{"formula": "the aqueous equilibrium [CoF2(H2O)4] + F⁻ ⇌ [CoF3(H2O)3]⁻ + H2O", "xc": "ωB97M-V/SMD//B3LYP-D4 with 12 explicit outer waters", "remark": "this method missed its lab check; the method's mean absolute error on like measurements is 1.8 log units", "log K for binding at 25 °C": 2.4, "standard reaction Gibbs energy at 25 °C [kJ mol⁻¹]": -13.6}
{"formula": "low-k organosilicate glass (SiCOH) with a 2:3 CH3:Si ratio (Si27C18O45H54 supercell)", "case": "reaction Si-CH3 + HF → Si-F + CH4 of one molecule with one Si-CH3 bond, for one 1.83 Å Si–C bond selected for low transition-state energy, attacked Si coordinated by 3 O and 1 C, leaving C by 3 H and 1 Si, at 110°, 111° and 113° to the breaking bond", "xc": "transition-state theory on r2SCAN+rVV10", "remark": "not checked against measurements; the glass is a bond-switching model; no tunnelling or back reaction", "lg A at 900 °C (prefactor A in s⁻¹, incl. ZPVE contribution)": 12.5}